Computed values

crystal & case & method & remark & enthalpy of activation at 298 K (singlet pathway, from separated reactants) [kJ mol⁻¹] \\
\hline
NH$_{3}$ oxidative addition to [Ru(dmbd)(CO)$_{2}$] forming [RuH(dmbd)(NH$_{2}$)(CO)$_{2}$] in the gas phase & dmbd: 2,3-dimethylbutadiene & ωB97M-V//ωB97X-D3(BJ) & this method missed its lab check on activation energies & 76.9 \\